Computed values

Calculations on the gas-phase reaction Ti(GeH3)Cl3 → TiCl3 + GeH3 with PBE0-D3(BJ) (remark: not checked against measurements) yield a BDE at 298 K of 153.3 kJ/mol and a molar reaction entropy Δ_rS_m at 298 K and 1 bar of 159 J/(mol K).
With PBE0-D3(BJ), we obtain for the gas-phase reaction GeH3(NEtMe) → GeH3 + NEtMe (remark: not checked against measurements) a BDE at 298 K of 278.5 kJ/mol and a molar reaction entropy Δ_rS_m at 298 K and 1 bar of 173 J/(mol K).
Calculations on the gas-phase reaction TaCl4(SMe) → TaCl4 + SMe with r²SCAN-D4//PBE0-D3(BJ) (remark: not checked against measurements) yield a BDE at 298 K of 267.7 kJ/mol.
With ωB97M(2)//PBE0-D3(BJ), we obtain for the gas-phase reaction Rh(Me-amd)(CO)2 → Rh(Me-amd)(CO) + CO (Me-amd: N,N'-dimethylacetamidinato) (remark: not checked against measurements) a BDE at 298 K of 221.9 kJ/mol.
With ωB97M(2)//PBE0-D3(BJ), we obtain for the gas-phase reaction AlCl2(OiPr) → AlCl2 + OiPr (remark: not checked against measurements) a BDE at 298 K of 478.5 kJ/mol.
Calculations on the gas-phase reaction Zr(nPr)Cl3 → ZrCl3 + nPr with PBE0-D3(BJ) (remark: not checked against measurements) yield a BDE at 298 K of 272.4 kJ/mol and a molar reaction entropy Δ_rS_m at 298 K and 1 bar of 179 J/(mol K).
With ωB97M(2)//PBE0-D3(BJ), we obtain for the gas-phase reaction InMe3(NCMe) → InMe3 + MeCN (NCMe: acetonitrile) (remark: this method missed its lab check) a BDE at 298 K of 43.6 kJ/mol.
Calculations on the gas-phase reaction SnH2(C2H4) → SnH2 + C2H4 with PBE0-D3(BJ) (remark: not checked against measurements) yield a BDE at 298 K of 65.1 kJ/mol and a molar reaction entropy Δ_rS_m at 298 K and 1 bar of 133 J/(mol K).
Calculations on the gas-phase reaction WF6(NHMe2) → WF6 + HNMe2 with ωB97M-V//PBE0-D3(BJ) (remark: this method missed its lab check) yield a BDE at 298 K of 67.0 kJ/mol, a Gibbs free energy of reaction at 298 K and 1 bar of 15 kJ/mol, a Gibbs free energy of reaction at 500 K and 1 bar of -22 kJ/mol and a Gibbs free energy of reaction at 700 K and 1 bar of -57 kJ/mol.
Calculations on the gas-phase reaction SeH(iBu) → SeH + iBu with ωB97M-V//PBE0-D3(BJ) yield a BDE at 298 K of 259.9 kJ/mol, a Gibbs free energy of reaction at 298 K and 1 bar of 213 kJ/mol, a Gibbs free energy of reaction at 500 K and 1 bar of 181 kJ/mol and a Gibbs free energy of reaction at 700 K and 1 bar of 148 kJ/mol.
With CCSD(T)//PBE0-D3(BJ), we obtain for the gas-phase reaction TeMe(NCO) → TeMe + NCO (remark: not checked against measurements; spin-orbit coupling is treated only roughly) a BDE at 298 K of 248.2 kJ/mol.
Calculations on the gas-phase reaction Ge(NMe2)3(OiPr) → Ge(NMe2)3 + OiPr with PBE0-D3(BJ) (remark: not checked against measurements) yield a BDE at 298 K of 359.2 kJ/mol and a molar reaction entropy Δ_rS_m at 298 K and 1 bar of 195 J/(mol K).
With ωB97M(2)//PBE0-D3(BJ), we obtain for the gas-phase reaction SeMeCl → SeMe + Cl a BDE at 298 K of 257.8 kJ/mol.
With PBE0-D3(BJ), we obtain for the gas-phase reaction Ga(OtBu)3 → Ga(OtBu)2 + OtBu (remark: not checked against measurements) a BDE at 298 K of 360.4 kJ/mol and a molar reaction entropy Δ_rS_m at 298 K and 1 bar of 211 J/(mol K).
With r²SCAN-D4//PBE0-D3(BJ), we obtain for the gas-phase reaction InHMe2 → InMe2 + H (remark: not checked against measurements) a BDE at 298 K of 285.5 kJ/mol.
Calculations on the gas-phase reaction SiF(NMe2)3 → SiF(NMe2)2 + NMe2 with r²SCAN-D4//PBE0-D3(BJ) (remark: not checked against measurements) yield a BDE at 298 K of 384.6 kJ/mol.
Calculations on the gas-phase reaction YCp2(tBu) → YCp2 + tBu with PBE0-D3(BJ) (remark: not checked against measurements) yield a BDE at 298 K of 223.7 kJ/mol and a molar reaction entropy Δ_rS_m at 298 K and 1 bar of 206 J/(mol K).
With r²SCAN-D4//PBE0-D3(BJ), we obtain for the gas-phase reaction WOCl4(thf) → WOCl4 + THF (thf: tetrahydrofuran) (remark: this method missed its lab check) a BDE at 298 K of 76.2 kJ/mol.
Calculations on the gas-phase reaction NCl3 → NCl2 + Cl with ωB97M(2)//PBE0-D3(BJ) (remark: not checked against measurements) yield a BDE at 298 K of 146.4 kJ/mol.
Calculations on the gas-phase reaction Zr(OMe)4(py) → Zr(OMe)4 + pyridine (py: pyridine) with r²SCAN-D4//PBE0-D3(BJ) (remark: not checked against measurements) yield a BDE at 298 K of 62.5 kJ/mol.
Calculations on the gas-phase reaction Ti(NMe2)3(StBu) → Ti(NMe2)3 + StBu with r²SCAN-D4//PBE0-D3(BJ) (remark: not checked against measurements) yield a BDE at 298 K of 340.9 kJ/mol.
With r²SCAN-D4//PBE0-D3(BJ), we obtain for the gas-phase reaction MnCp(CO)2(OH2) → MnCp(CO)2 + H2O (remark: this method missed its lab check; a ground state's spin is unsure) a BDE at 298 K of 70.4 kJ/mol.
With CCSD(T)//PBE0-D3(BJ), we obtain for the gas-phase reaction ZrCl3(NMe2) → ZrCl3 + NMe2 (remark: not checked against measurements) a BDE at 298 K of 383.4 kJ/mol.
With r²SCAN-D4//PBE0-D3(BJ), we obtain for the gas-phase reaction WF5(NCO) → WF5 + NCO (remark: not checked against measurements) a BDE at 298 K of 389.3 kJ/mol.
Calculations on the gas-phase reaction SiCl(NMe2)3 → SiCl(NMe2)2 + NMe2 with r²SCAN-D4//PBE0-D3(BJ) (remark: not checked against measurements) yield a BDE at 298 K of 370.6 kJ/mol.
Calculations on the gas-phase reaction IrCp(C2Me2)(CO) → IrCp(C2Me2) + CO (C2Me2: 2-butyne) with PBE0-D3(BJ) (remark: not checked against measurements) yield a BDE at 298 K of 125.0 kJ/mol and a molar reaction entropy Δ_rS_m at 298 K and 1 bar of 164 J/(mol K).
With PBE0-D3(BJ), we obtain for the gas-phase reaction CI3 → CI2 + I a BDE at 298 K of 201.0 kJ/mol and a molar reaction entropy Δ_rS_m at 298 K and 1 bar of 128 J/(mol K).
With ωB97M-V//PBE0-D3(BJ), we obtain for the gas-phase reaction Y(dmamp)3 → Y(dmamp)2 + dmamp (dmamp: 1-dimethylamino-2-methyl-2-propoxo) (remark: not checked against measurements; the functionals disagree widely) a BDE at 298 K of 552.1 kJ/mol, a Gibbs free energy of reaction at 298 K and 1 bar of 484 kJ/mol, a Gibbs free energy of reaction at 500 K and 1 bar of 435 kJ/mol and a Gibbs free energy of reaction at 700 K and 1 bar of 387 kJ/mol.
Calculations on the gas-phase reaction ZrF2(OH)2 → ZrF2(OH) + OH with ωB97M(2)//PBE0-D3(BJ) (remark: not checked against measurements) yield a BDE at 298 K of 532.8 kJ/mol.
Calculations on the gas-phase reaction InCl3(thf) → InCl3 + THF (thf: tetrahydrofuran) with PBE0-D3(BJ) (remark: this method missed its lab check) yield a BDE at 298 K of 104.1 kJ/mol and a molar reaction entropy Δ_rS_m at 298 K and 1 bar of 152 J/(mol K).
With ωB97M(2)//PBE0-D3(BJ), we obtain for the gas-phase reaction WCl(NMe2)5 → WCl(NMe2)4 + NMe2 (remark: not checked against measurements) a BDE at 298 K of 214.2 kJ/mol.
With r²SCAN-D4//PBE0-D3(BJ), we obtain for the gas-phase reaction Si(OSiMe3)4 → Si(OSiMe3)3 + OSiMe3 (remark: not checked against measurements) a BDE at 298 K of 573.6 kJ/mol.